First-principles data

We ran HSE06 on Zn3Mg2SSe4 [R3m] and found that its calculated widest gap in the density of states around EF is 2.705 eV and its calculated energy separation between the highest filled and lowest empty states is 2.705 eV.

When a Ra-on-La substitution (Ra_La) in rhombohedral perovskite CuLaO3 (12.5% Ra doping) is calculated with r2SCAN (remark: doubtful), the density of states within about 0.4 eV of the Fermi energy is 0.221 states/eV per atom.

We ran LDA on the (010) face of AlGaBAs3 [Imm2] (t_film = 11.3 Å) (remark: doubtful) and found that its vacuum work function is 4.8 eV.

We ran TM on the (100) face of Au4Pd3Y [Immm] (t_film = 9.9 Å) and found that its density of states within about 0.2 eV of the Fermi energy is 0.384 states/eV per atom.

When Sn2Nb2Te5SSe2 [Cm] is calculated with PET-OMat-S (machine-learned potential) (remark: doubtful: it includes the strain energy of another functional's geometry), the enthalpy of formation is -0.4 eV per atom.

We ran r²SCAN+SOC on Cs3GaF6 [R-3] and found that its average electron effective mass is 0.45 m₀.

When a neutral F vacancy (V_F) (2-fold site) in TlMgCsF4 [I4mm] (35-atom simulation cell, with respect to the elemental phases) is calculated with HSE06 (remark: doubtful: it includes the strain energy of another functional's geometry), the E_f is 5.5 eV.

We ran r²SCAN+D3(BJ) on Pt2TaSe2S3Te [Cm] and found that its enthalpy of formation is -0.6 eV per atom.